Simulation summary

| Crystal | Space group | System | Functional | Remark | Atomic volume [Å^3/atom] |
|---|---|---|---|---|---|
| tetradymite-type Bi2Te2Se | R-3m, rhombohedral | - | HSE06+D3 | - | 32.6 |
| Ca1 Mg1 O4 | P21/c, monoclinic | ordered, space group P-1, 67% unlike pairs | MACE-MPA-0 (machine-learned potential) | - | 11.6 |
| Al1 Sn1 V6 | Pm-3, cubic | - | DFT (LDA) | doubtful | 13.7 |
| Pb6 Se8 Si1 | F-43m, cubic | - | DFT-PBEsol | - | 37.9 |
| HfRuGe | P-6m2 | - | revTPSS | - | 16.2 |
| Ge1 S1 Se1 Sn1 | Pm, monoclinic | - | rev-vdW-DF2 | - | 24.2 |
| Mg2 O6 Pb1 Zr1 | R3, rhombohedral | biaxial ε_∥ = +1%, (0001) plane | SCAN | - | 11.9 |
| Ga1 Mn1 Ni6 | P-6m2, hexagonal | - | DFT-PBEsol | - | 10.9 |
| La3In2Ga | P-3m1 | - | r2SCAN+rVV10 | - | 29.1 |
| Hf5 S2 Se6 Te2 | P3m1, trigonal | biaxial ε_∥ = -1.2%, (0001) plane | rev-vdW-DF2 | - | 24.8 |
| Mo4 Ni1 W1 | P3m1, trigonal | - | EAM (force field) | - | 16.5 |
| MnFeCo2Si2 | Pmc21 | - | DFT-PBEsol | - | 11.2 |